DFT (PBEsol) predicts that a (010)-oriented Ba2GeO2S2 surface in P21/m (9.2 Å film) has an ionization potential (IP) of 5.80 eV. DFT (r2SCAN) predicts that a (010)-oriented YBaNO surface in Pca21 (8.4 Å film) has an electron affinity (EA) of 0.74 eV. GFN1-xTB (tight binding) gives Ge2C in I-4m2 (remark: doubtful: the average over energy may be far from the value at the Fermi level itself, and can even change the other way) a DOS within ~0.4 eV of EF of 0.073 states/eV per atom. v2-sregTM gives a (100)-oriented CoLaGeN surface in P4/nmm (9.6 Å film) a DOS within ~0.2 eV of EF of 0.482 states/eV per atom. evGW@r2SCAN gives Cl substituting for O (3-fold site) in Y2ScAlO6 in C2/m (1 in 36) a computed widest DOS gap near the Fermi level EF of 4.412 eV and a computed energy separation between the highest filled and lowest empty states of 2.212 eV. DD-r2SCANH gives GaB2N3 in Amm2 a computed energy gap of 5.27 eV. DFT (r2SCAN) gives a (10-10)-oriented Al2Zn3Cu4 surface in P-3m1 (7.2 Å film) a computed energy gap of 0.00 eV. hybrid DFT (HSE06) gives cobalt replacing aluminum in 2H-AlCuO2 in P63/mmc (1 in 8) a substitutional energy of 4.24 eV.